First-principles data

We ran r2SCAN+rVV10 on the band of the symmetric Si-O stretch of O bonded to two Si (mixed with the symmetric Si-C stretch of CH3 bonded to Si; motion of the slab's own bonds; one mode per cell) at the reacting site after the step O-H* + SiMe2(NMe2)2 → O-SiMe2(NMe2)* + HNMe2 on α-cristobalite SiO2(101) with 4.9 single silanols per nm² (1.6 nm² cell) (remark: such values missed their lab check in r2SCAN+rVV10; the product may have lower forms; less sure, as it couples to atoms that were held) and found that its harmonic frequency is 725 cm⁻¹.